Computed values

Compound & Symmetry & Method & Excess enthalpy over a mechanical mixture of R3 Cd2TiSnO6 and R3 Zn2TiSnO6 [meV atom⁻¹] \\
\hline
ZnCdTiSnO6 & R3, No. 146 & GGA-PBEsol & 2.898 \\